First-principles data

According to r²SCAN, a (110)-oriented Fe3NiN surface (Pm-3m) (top layer FeNiN, then 2 Fe) has a WF of 4.28 eV.

At the r²SCAN level, a (110)-oriented Ba2RhN2 surface (I4/mmm) (top layer Ba2RhN2, then Ba2RhN2) shows a WF of 2.79 eV.

According to r²SCAN, a (001)-oriented Ni9AlB8 surface (Cmcm) (top layer Ni2AlB2, then Ni2B) has a WF of 4.98 eV.

At the r²SCAN level, a (103)-oriented CoPd3Cu2 surface (P4/mmm) (top layer CoPd3Cu2, then CoPd3Cu2) shows a WF of 4.84 eV.